{"compound": "Ta-site Si at the (10-12) twin boundary in TaN (WC structure type)", "system": "substituting for Ta 1.1 Å from the boundary plane, one solute atom per 0.69 nm²", "method": "r2SCAN meta-GGA", "remark": "not checked against measurements", "segregation energy from a substitutional site in bulk TaN (negative if bound) [eV]": -0.34}